According to r²SCAN, Sr3Ti2O6 (I4/mmm) has a cell length a of 3.908 Å and a lattice constant c of 20.08 Å. According to r²SCAN, Cd7BiSe8 (Cm, #8) (dopants close together) (remark: doubtful: the cell, or its vacuum, may be too small for this result) has an E_int of the pair (< 0 for attraction) of -0.824 eV. At the r²SCAN level, a neutral O vacancy in LiMnO2 (Fddd) (32-atom cell) shows a net spin magnetisation per cell of 0.000 μ_B and a largest atomic spin magnetic moment of 3.804 μ_B. At the PET-OMat-S (machine-learned potential) level, a neutral Na vacancy in NaNbS6 (Cc) (32-atom cell, from the pure elements) shows a defect formation energy of 2.24 eV. At the PET-OMAD-S (machine-learned potential) level, a Br-on-S substitution in Rh3Bi2S2 (I213, #199) (sublattice concentration 1/8) shows a substitution energy of 0.78 eV. According to GGA-PBEsol, the (010) surface plane of Sr3Cu2O5 (Immm, #71) (film thickness 7.8 Å) has an ionization potential of 3.73 eV. According to r²SCAN, a S-on-N substitution in Ti3GeN2 (P63/mmc, #194) (sublattice concentration 1/16) has a substitution energy of 2.61 eV. At the vdW-DF-C09 level, neutral Te on the Cl site in SbTeCl (P3m1, #156) (27-atom host supercell, chemical potentials taken from the elemental phases) (remark: doubtful: it includes the strain energy of another functional's geometry) shows a defect formation energy of 1.91 eV.